First-principles data

Task: estimate the r2SCAN result for rhombohedral Gd2Fe17.
Answer: Gd 5d partial density of states at the Fermi level per eV per Gd atom 0.29, Gd 4f partial density of states at the Fermi level per eV per Gd atom 0.012 and Fe 3d partial density of states at the Fermi level per eV per Fe atom 0.39